Simulation summary

We ran SevenNet-l3i5 (machine-learned potential) on NaRhBr$_6$ (No. 148) and found that its ΔE$_f$ is -0.6 eV/atom.
We ran DFT-r2SCAN on MnFe$_{11}$Pt$_4$Pd$_2$Ni$_2$ (No. 107) and found that its ΔE$_f$ is -0.2 eV/atom.
When Li$_4$SnS$_4$ (No. 121) is calculated with PET-OMAD-S (machine-learned potential), the ΔE$_f$ is -1.0 eV/atom.
When CoNi$_2$Si$_3$ (No. 123) is calculated with OFR2, the ΔE$_f$ is -0.3 eV/atom.
We ran mBEEF on Mg$_4$ZnSe$_2$Te$_3$ (No. 8) (remark: doubtful: it includes the strain energy of another functional's geometry) and found that its ΔE$_f$ is -1.0 eV/atom.
We ran rVV10 on C28H14Cl2N4 (P-1) and found that its ΔE$_f$ is 0.0 eV/atom.
When Ni5Cu7 (Cmmm) is calculated with DFT-PBEsol, the ΔE$_f$ is 0.0 eV/atom.
When SbTeSe4 (C2/c) is calculated with OFR2 (remark: doubtful: it includes the strain energy of another functional's geometry), the ΔE$_f$ is -0.1 eV/atom.
We ran MS2 on Sr$_2$LaTaO$_6$ (No. 148) (remark: doubtful: it includes the strain energy of another functional's geometry) and found that its ΔE$_f$ is -3.1 eV/atom.
When Ba$_2$Co$_3$P$_3$ (No. 71) is calculated with DFT-r2SCAN, the ΔE$_f$ is -0.6 eV/atom.
We ran DFT-r2SCAN on NbCr$_6$Ge$_6$ (No. 191) and found that its ΔE$_f$ is 0.0 eV/atom.
When CdSn2Se2Te (Fmmm) is calculated with DFT-r2SCAN (remark: doubtful: it includes the strain energy of another functional's geometry), the ΔE$_f$ is -0.4 eV/atom.